compound; symmetry; system; functional; remark; result
CdSiSb2; -; (110) film, about 9 Å thick (on the ordered crystal's own axes), with As for the outermost Sb; r2SCAN meta-GGA; -; CBM depth below vacuum 4.5 eV
trigonal Cu4AgNi; P-3m1; -; MACE-MPA-0 (machine-learned potential); -; K_0 128 GPa
rhombohedral Ga3In4P6As; R3m; substitutional B impurity at the Ga site (BGa) (site 1 of 3), 1 out of 9; DFT-LDA; doubtful: it includes the strain energy of another functional's geometry; substitutional energy 1.9 eV
tetragonal Al3GaCu2; P-4m2; neutral Al vacancy defect (VAl) (site 3 of 3), 48-atom supercell, referenced to the pure elements; optB88-vdW; doubtful: it includes the strain energy of another functional's geometry; formation energy E_f 1.7 eV
hexagonal SrHOI(11-20) slab; P6_3mc; 6.3 Å slab; MACE-MPA-0 (machine-learned potential); -; surface formation energy 0.3 J/m^2
Ir2Co3; I4/mmm; (110) surface, 3.7 Å film; PBEsol+DMFT; -; "largest lasting magnetic moment of any d shell in the paramagnetic regime 1.342 Bohr magnetons; highest instantaneous on-site magnetic moment of the d electrons 1.785 Bohr magnetons; quasi-particle mass in units of the bare band mass 3.626"
Ti4GaS8; F-43m; -; SCAN; -; electronic density of states near the Fermi level (within about 0.4 eV) 0.637 states/eV per atom
triclinic Pb3Te2Br2; P-1; -; r2SCAN meta-GGA; -; harmonic mean of the directional hole effective masses 0.370 mₑ
Cd3HgS4; P1; -; r²SCAN+D3(BJ)-ATM; -; "calculated widest gap in the density of states around E_F 1.097 eV; calculated ε(lowest unoccupied) − ε(highest occupied) 1.097 eV"
orthorhombic Pd4Pt4WMo2Cr; Pmm2; -; MS1; -; magnetic moment per atom 0.2 Bohr magnetons per atom
In3BiSe; P21/m; (001) surface, 9.6 Å film; HSE06 hybrid DFT; -; calculated electronic band gap 0.0 eV
chalcopyrite CuBSe2; I-42d; substitutional Fe impurity at the Cu site (FeCu), 1 out of 8; HSE06 hybrid DFT; doubtful: it includes the strain energy of another functional's geometry; substitutional energy 0.4 eV
hexagonal SnRh2Y; P6_3/mmc; substitutional Sb impurity at the Sn site (SbSn), 1 out of 8; BEEF-vdW; -; electronic density of states near the Fermi level (within about 0.4 eV) 0.731 states/eV per atom
hexagonal InTi4N2S; P-6m2; substitutional Tl impurity at the In site (TlIn), 1 out of 4; PET-OMat-S (machine-learned potential); -; substitutional energy 0.5 eV
FeCo4Ni; P3m1; (11-20) surface, 7.4 Å film; HSE12; doubtful: the run may have ended in a false, metastable or unconverged electronic or spin state; largest local magnetic moment (spin contribution) 3.406 Bohr magnetons
hexagonal Ga2NiHf6; P-62m; -; DFT (PBEsol); -; enthalpy of formation -0.4 eV/atom